Calculated properties

Formula & Space group & Method & Result \\
\hline
Ba$_3$Cu$_2$Ga$_4$ & P$\bar{6}$m2 & DFT-r2SCAN & ΔE$_f$ -0.4 eV/atom \\
C7H8O2 & P21/c & r2SCAN+rVV10 & volume per atom 8 Å^3/atom \\
LiTlBaCl$_4$ & P2$_1$/m & r2SCAN+rVV10 & EFG V$_{zz}$ (Li) -0.051 ×10²¹ V/m²; (V$_{xx}$ − V$_{yy}$)/V$_{zz}$ at the Li site 0.67; absolute value of eQV_zz/h at the lithium nucleus 0.049 MHz; highest Li NQR frequency 0.026 MHz; EFG V$_{zz}$ (Tl) -4.30 ×10²¹ V/m²; (V$_{xx}$ − V$_{yy}$)/V$_{zz}$ at the Tl site 0.34 \\
AgV$_2$(PO$_4$)(P$_2$O$_7$) & C2/c & r2SCAN+U & electron effective mass along the c axis 4.0 m₀; effective electron mass in the b direction 4.9 m₀; electron effective mass m* parallel to the reciprocal axis a* 30 m₀ \\
MgPd$_2$PtB & P4/mmm & DFT-r2SCAN & nearest-neighbour Pt–B distance 2.06 Å; nearest-neighbour Pd–B distance 2.09 Å; nearest-neighbour Mg–Pd distance 2.94 Å \\
Cs2SrCeSe4 & P2/m & r2SCAN+rVV10 shifted to the HSE06 gap & long-wavelength refractive index 2.25; high-frequency dielectric constant ε$_∞$ 5.08; real part of the complex refractive index at 589 nm 2.61; long-wavelength refractive-index anisotropy 0.172; Δn at 589 nm 0.399; E$_{onset}$ (direct absorption, α = 1/μm) 2.12 eV \\
AgNpO$_2$(SeO$_3$) & P$\bar{1}$ & r2SCAN shifted to the HSE06 gap & index of refraction at 31° to the a-axis for a wavelength of 589 nm 1.95; principal refractive index at 589 nm (axis inclined 46° to c) 1.99; refractive index at 589 nm for light polarized at 45° to b 2.08 \\
In3HfF9 & Cc & DFT-r2SCAN & hole effective mass along the b axis 0.88 m₀; hole effective mass along [10$\bar{1}$] 13 m₀ \\